Computed values

crystal	theory	valence offset (film less substrate) [eV]	conduction offset (film less substrate) [eV]
Fm-3m RbCl (100)/P2<sub>1</sub>2<sub>1</sub>2<sub>1</sub> GeF<sub>2</sub> (011) stack	r²SCAN+rVV10 with HSE06 band edges	-0.307	0.843
Ibam SiSe<sub>2</sub> (010)/F-43m ScNiBi (110) stack	r²SCAN+rVV10 with HSE06 band edges	-1.59	0.866